DFT results

With PBE, we obtain for Ba2ZnAsBi (Ima2) a formation energy of -0.85 eV/atom. Calculations on neutral Va_In in wurtzite InP (36-atom host supercell, In-rich regime) with PBE (remark: doubtful) yield a formation energy of 4.12 eV.